Calculated properties

A neutral missing bismuth atom in B2Bi2Rh6Sn3 (P-62m, #189) (26-atom cell) was studied in r²SCAN, where its average outward movement of the atoms coordinating the defect site equals 0.073 Å and its largest displacement of a host atom equals 0.102 Å. Within r²SCAN, neutral magnesium on the mercury site (site 1 of 2) in Mg3Hg2ZnTe6 (magnesium mercury zinc telluride) (P3m1, #156) (36-atom cell) is found to have an average outward movement of the atoms coordinating the defect site of -0.046 Å and a largest displacement of a host atom of 0.055 Å. Within PBEsol, a neutral missing boron atom (site 2 of 3) in URuB4 (uranium ruthenium boride) (Cmmm, #65) (24-atom cell) is found to have an average outward movement of the atoms coordinating the defect site of 0.148 Å and a largest displacement of a host atom of 0.151 Å. A neutral missing silicon atom in Zr3TaSi2 (zirconium tantalum silicide) (Fmm2, #42) (36-atom cell) was studied in r²SCAN, where its average outward movement of the atoms coordinating the defect site equals -0.011 Å and its largest displacement of a host atom equals 0.069 Å. Within r²SCAN, a neutral Mo vacancy in HfMoCr4 (F-43m) (24-atom cell) is found to have an average outward movement of the atoms coordinating the defect site of -0.005 Å and a largest displacement of a host atom of 0.113 Å. A neutral Cu vacancy in Ba3CuIn (C2/m) (30-atom cell) was studied in r²SCAN, where its average outward movement of the atoms coordinating the defect site equals 0.112 Å and its largest displacement of a host atom equals 0.639 Å. A neutral missing gallium atom in HfGaS (hafnium gallium sulfide) (P4/nmm, #129) (24-atom cell) was studied in r²SCAN, where its average outward movement of the atoms coordinating the defect site equals -0.143 Å and its largest displacement of a host atom equals 0.143 Å. Within PBEsol, neutral cerium on the iron site in CeFeSi (cerium iron silicide) (P4/nmm, #129) (24-atom cell) is found to have an average outward movement of the atoms coordinating the defect site of 0.360 Å and a largest displacement of a host atom of 0.364 Å. Within r²SCAN, a neutral missing zinc atom in intermetallic CrRu2Zn (P4/mmm, #123) (32-atom cell) is found to have an average outward movement of the atoms coordinating the defect site of -0.051 Å and a largest displacement of a host atom of 0.075 Å. A neutral Pd vacancy (next to 4 Hf and 8 Pd) in HfPd5Cu2 (C2/m) (32-atom cell) was studied in r²SCAN, where its average outward movement of the atoms coordinating the defect site equals -0.040 Å and its largest displacement of a host atom equals 0.057 Å. A neutral Sn vacancy (next to 3 S and 3 Se) in TaSn2S4Se2 (P1) (36-atom cell) was studied in r²SCAN+D3(BJ), where its average outward movement of the atoms coordinating the defect site equals 0.074 Å and its largest displacement of a host atom equals 0.394 Å. Within r²SCAN, neutral molybdenum on the zirconium site (8-fold site) in intermetallic Zr3MoRh2 (P4/mmm, #123) (24-atom cell) is found to have an average outward movement of the atoms coordinating the defect site of -0.004 Å and a largest displacement of a host atom of 0.120 Å. A neutral Ti-on-Te antisite in Ti3Te (Pm-3n) (32-atom cell) was studied in r²SCAN, where its average outward movement of the atoms coordinating the defect site equals -0.055 Å and its largest displacement of a host atom equals 0.058 Å. Within r²SCAN, a neutral missing niobium atom in intermetallic Nb2PtPd9 (P4/mmm, #123) (24-atom cell) is found to have an average outward movement of the atoms coordinating the defect site of -0.006 Å and a largest displacement of a host atom of 0.221 Å. Within r²SCAN, a neutral missing titanium atom (site 1 of 3) in intermetallic Ti4CoCu3 (I4mm, #107) (32-atom cell) is found to have an average outward movement of the atoms coordinating the defect site of -0.092 Å and a largest displacement of a host atom of 0.313 Å. A neutral Ba vacancy in Ba2In7Al (P-4m2) (30-atom cell) was studied in r²SCAN, where its average outward movement of the atoms coordinating the defect site equals -0.032 Å and its largest displacement of a host atom equals 0.331 Å. Within r²SCAN, a neutral missing aluminum atom in In4AlSb5 (indium aluminum antimonide) (I-4, #82) (40-atom cell) is found to have an average outward movement of the atoms coordinating the defect site of -0.312 Å and a largest displacement of a host atom of 0.312 Å. A neutral Al vacancy (site 2 of 5) in Al5As2Sb3 (Cm) (70-atom cell) was studied in r²SCAN, where its average outward movement of the atoms coordinating the defect site equals -0.108 Å and its largest displacement of a host atom equals 0.311 Å. Neutral scandium on the chromium site (site 2 of 2) in ScVCr2O6 (scandium vanadium chromium oxide) (R3, #146) (40-atom cell) was studied in HSE06, where its average outward movement of the atoms coordinating the defect site equals 0.065 Å and its largest displacement of a host atom equals 0.098 Å. Within r²SCAN, a neutral missing zirconium atom (site 2 of 2) in Zr2TaC2 (zirconium tantalum carbide) (C2/c, #15) (30-atom cell) is found to have an average outward movement of the atoms coordinating the defect site of 0.098 Å and a largest displacement of a host atom of 0.106 Å. A neutral missing palladium atom (next to 3 Co and 9 Pd) in intermetallic Co2Pd3 (R-3m, #166) (35-atom cell) was studied in r²SCAN, where its average outward movement of the atoms coordinating the defect site equals -0.043 Å. A neutral missing cesium atom in Cs3PS3 (R3m, #160) (28-atom cell) was studied in HSE06, where its average outward movement of the atoms coordinating the defect site equals -0.063 Å and its largest displacement of a host atom equals 0.433 Å. A neutral missing hafnium atom (site 4 of 4) in Hf7TiC8 (hafnium titanium carbide) (P4/mmm, #123) (32-atom cell) was studied in r²SCAN, where its average outward movement of the atoms coordinating the defect site equals 0.088 Å and its largest displacement of a host atom equals 0.090 Å. Within r²SCAN, a neutral C vacancy (site 2 of 6) in WMoSi4C6 (P3m1) (48-atom cell) is found to have an average outward movement of the atoms coordinating the defect site of 0.216 Å and a largest displacement of a host atom of 0.647 Å.